DFT results

Calculations on a lone Ta ad-atom on Mo(100) with DFT-PBEsol yield a d(ad–Mo), shortest, most stable site of 2.57 Å, a vertical distance above the outermost atom of the clean surface, at the minimum-energy site of 1.46 Å, a Bader charge at the lowest-energy site of 0.08 e and an adatom local spin magnetic moment, magnitude, by Hirshfeld analysis at the energetically most favourable site of 0.00 μB.